DFT results

At the r2SCAN+rVV10 level, the reaction Ge-S + HF → Ge-F + H-S of one molecule with one Ge-S bond in vitreous GeS$_2$ (at one 2.27 Å bond picked as typical, with the attacked Ge bonded to 4 S, and the leaving S to 2 Ge at an angle of 82° to the bond, with the molecule beside it, before it reacts) (remark: a learned potential made the glass) shows a leaving-group distance d(Ge–S_lg) at the attacked Ge of 2.29 Å, a separation between the Ge under attack and the incoming molecule's F of 3.81 Å, a d(F_molecule–H_transferred) of 0.96 Å and a d(S_leaving–H_transferred) of 2.03 Å.